Computed values

[rev-vdW-DF2] SrMg6Zn4 (P-6m2), neutral Mg interstitial, 33-atom cell, from the pure elements (remark: doubtful: it includes the strain energy of another functional's geometry): E_form = 1.62 eV
[PBEsol] Pb2SeTe (P4/nmm): E_f = -0.43 eV per atom